Simulation summary

| Compound | Symmetry | System | Method | Calculated VBM–CBM gap [eV] |
|---|---|---|---|---|
| MgCaRb2H6 | Fm-3m | - | HSE06 hybrid DFT | 4.4 |
| AlSc2O3N | R3m | start: HSE06 | GW (G₀W₀@HSE06) | 4.4 |
| La2CsI5 | P4/mbm | - | HSE06+D3 | 0.6 |
| NiGeB2O6 | R-3 | - | r2SCAN+U | 4.4 |